Within RPBE//r2SCAN+rVV10, the reaction Ti* + 4 Hhfac(g) → Ti vacancy holding 4 H + Ti(hfac)4(g) at a top Ti atom (originally bonded to 5 O) on uncovered (110) surface of TiO2 in the rutile structure (1.15 nm² cell) (remark: r2SCAN+rVV10 missed its lab check on which materials etch; sensitive to the slab's thickness) is found to have an overall reaction energy per atom removed of 0.32 eV. Within HSE06-D3(BJ)//r2SCAN+rVV10, the reaction Hf* + 4 F* + HCOOH(g) → HfF3(HCOO)(g) + HF(g) at the added Hf atom (originally bonded to 6 F) on HfF4(100) with one added HfF4 unit (1.52 nm² cell) (remark: r2SCAN+rVV10 missed its lab check on which materials etch) is found to have an overall reaction energy per atom removed of 1.89 eV. The etch reaction AlF3(s) + Hhfac(g) → AlF2(hfac)(g) + HF(g) of bulk AlF3 (R-3c) was studied in rev-vdW-DF2//r2SCAN+rVV10 (remark: only r2SCAN+rVV10 has a lab check's verdict), where its overall reaction energy per atom removed equals 2.03 eV. The reaction Hf* + 4 F* + 3 SiCl4(g) → HfFCl3(g) + 3 SiFCl3(g) at the added Hf atom (originally bonded to 6 F) on HfF4(100) with one added HfF4 unit (1.52 nm² cell) was studied in ωB97M-V//r2SCAN+rVV10 (remark: r2SCAN+rVV10 missed its lab check on which materials etch), where its overall reaction energy per atom removed equals 1.16 eV. The reaction Zn* + 2 F* + iPrOH(g) → Zn vacancy + ZnF(OiPr)(g) + HF(g) at a top Zn atom (originally bonded to 4 F and 1 O) on fluorinated wz-ZnO(10-10), 11.9 F nm⁻² (1.34 nm² cell) was studied in HSE06-D3(BJ)//r2SCAN+rVV10 (remark: r2SCAN+rVV10 missed its lab check on which materials etch; the surface is metastable, as it has a lower form), where its overall reaction energy per atom removed equals 2.88 eV. The etch reaction YF3(s) + 2 H2(g) → YH2F(g) + 2 HF(g) of bulk solid phase of YF3 (Pnma) was studied in ωB97M-V//r2SCAN+rVV10 (remark: only r2SCAN+rVV10 has a lab check's verdict), where its overall reaction energy per atom removed equals 9.48 eV. The reaction Al* + 3 F* + 3 HNMe2(g) → Al vacancy + Al(NMe2)3(g) + 3 HF(g) at a top Al atom (originally bonded to 3 O and 3 F) on F-terminated α-Al2O3(0001) (15.3 F/nm²) (1.37 nm² cell) was studied in HSE06-D3(BJ)//r2SCAN+rVV10 (remark: r2SCAN+rVV10 missed its lab check on which materials etch; the last uptake includes an O atom's return to its site), where its overall reaction energy per atom removed equals 7.58 eV. Within r2SCAN+rVV10, the etch reaction GaF3(s) + CH3OH(g) → GaF2(OCH3)(g) + HF(g) of bulk solid phase of GaF3 (R-3c) is found to have an overall reaction energy per atom removed of 3.13 eV. Within rev-vdW-DF2//r2SCAN+rVV10, the etch reaction MgCl2(s) + CO(g) → MgCl2(CO)(g) of bulk solid phase of MgCl2 (R-3m) (remark: only r2SCAN+rVV10 has a lab check's verdict) is found to have an overall reaction energy per atom removed of 1.99 eV. Within r2SCAN+rVV10, the reaction Ni* + 2 F* + 2 HCl(g) → Ni vacancy + NiCl2(g) + 2 HF(g) at a top Ni atom (originally bonded to 5 F) on (110) NiF2 surface (1.20 nm² cell) (remark: this method missed its lab check on which materials etch) is found to have an overall reaction energy per atom removed of 4.49 eV. The reaction Zr* + 4 F* + 2 PMe3(g) → Zr vacancy + ZrF4(PMe3)2(g) at a top Zr atom (originally bonded to 6 F) on β-ZrF4(-111) (1.80 nm² cell) was studied in rev-vdW-DF2//r2SCAN+rVV10 (remark: not checked against measurements), where its overall reaction energy per atom removed equals 0.61 eV. The etch reaction InF3(s) + 3 CH4(g) → In(CH3)3(g) + 3 HF(g) of bulk solid phase of InF3 (R-3c) was studied in ωB97M-V//r2SCAN+rVV10 (remark: only r2SCAN+rVV10 has a lab check's verdict), where its overall reaction energy per atom removed equals 5.95 eV. The reaction Al* + 3 F* + 2 Hacac(g) → Al vacancy + AlF(acac)2(g) + 2 HF(g) at a top Al atom (originally bonded to 4 F and 2 O) on amorphous AlOF (in a rebuilt form of the surface, 1.39 nm² cell) was studied in rev-vdW-DF2//r2SCAN+rVV10 (remark: r2SCAN+rVV10 missed its lab check on which materials etch; one site of one small amorphous model), where its overall reaction energy per atom removed equals 3.80 eV. The reaction Y* + 3 Hhfac(g) → Y vacancy holding 3 H + Y(hfac)3(g) at a top Y atom (originally bonded to 5 O) on clean Y2O3(111) surface of the bixbyite phase (1.94 nm² cell) was studied in HSE06-D3(BJ)//r2SCAN+rVV10 (remark: r2SCAN+rVV10 missed its lab check on which materials etch), where its overall reaction energy per atom removed equals -1.96 eV. The etch reaction SnF4(s) + 2 HCl(g) → SnF2Cl2(g) + 2 HF(g) of bulk solid phase of SnF4 (I4/mmm) was studied in HSE06-D3(BJ)//r2SCAN+rVV10 (remark: only r2SCAN+rVV10 has a lab check's verdict), where its overall reaction energy per atom removed equals 0.78 eV. Within RPBE//r2SCAN+rVV10, the etch reaction LaF3(s) + 3 CH3COOH(g) → La(CH3COO)3(g) + 3 HF(g) of bulk solid phase of LaF3 (P-3c1) (remark: only r2SCAN+rVV10 has a lab check's verdict) is found to have an overall reaction energy per atom removed of 2.61 eV. The etch reaction Rh(s) + Hhfac(g) → Rh(hfac)(g) + 0.5 H2(g) of solid Rh (Fm-3m) was studied in RPBE//r2SCAN+rVV10 (remark: only r2SCAN+rVV10 has a lab check's verdict; a structure isn't fully relaxed; another spin state is close in energy), where its overall reaction energy per atom removed equals 3.27 eV. The reaction Zn* + 2 F* + 2 Hacac(g) → Zn(acac)2(g) + 2 HF(g) at the added Zn atom (originally bonded to 5 F) on ZnF2(110) with one added ZnF2 unit (1.65 nm² cell) was studied in rev-vdW-DF2//r2SCAN+rVV10 (remark: r2SCAN+rVV10 missed its lab check on which materials etch), where its overall reaction energy per atom removed equals 0.99 eV. The etch reaction Mo(s) + 2 Hacac(g) → Mo(acac)2(g) + H2(g) of bulk Mo (Im-3m) was studied in RPBE//r2SCAN+rVV10 (remark: only r2SCAN+rVV10 has a lab check's verdict), where its overall reaction energy per atom removed equals 1.61 eV. Within r2SCAN+rVV10, the etch reaction CuCl2(s) + HCOOH(g) → CuCl(HCOO)(g) + HCl(g) of bulk solid phase of CuCl2 (C2/m) is found to have an overall reaction energy per atom removed of 2.07 eV. Within HSE06-D3(BJ)//r2SCAN+rVV10, the etch reaction NiCl2(s) + CO(g) → NiCl2(CO)(g) of bulk solid phase of NiCl2 (R-3m) (remark: only r2SCAN+rVV10 has a lab check's verdict; another spin state is close in energy) is found to have an overall reaction energy per atom removed of 1.98 eV. Within RPBE//r2SCAN+rVV10, the etch reaction NiO(s) + 2 HCOOH(g) → Ni(HCOO)2(g) + H2O(g) of bulk solid phase of NiO (Fm-3m) (remark: only r2SCAN+rVV10 has a lab check's verdict; another spin state is close in energy) is found to have an overall reaction energy per atom removed of 0.43 eV. The etch reaction ZnCl2(s) + pyridine(g) → ZnCl2(py)(g) (py = pyridine) of bulk ZnCl2 (Pna21) was studied in RPBE//r2SCAN+rVV10 (remark: only r2SCAN+rVV10 has a lab check's verdict), where its overall reaction energy per atom removed equals -0.28 eV. The reaction Hf* + 4 F* + Hdmae(g) → Hf vacancy + HfF3(dmae)(g) + HF(g) (dmae = 2-dimethylaminoethoxide) at a top Hf atom (originally bonded to already come out onto the surface, 6.3 Å from its site, and has 6 F) on F-terminated m-HfO2(-111) (18.3 F nm⁻²) (in a rebuilt form of the surface, 1.31 nm² cell) was studied in r2SCAN+rVV10 (remark: this method missed its lab check on which materials etch; the surface has many rebuilt forms, and lower ones may exist; the surface is metastable, as it has a lower form), where its overall reaction energy per atom removed equals 2.50 eV.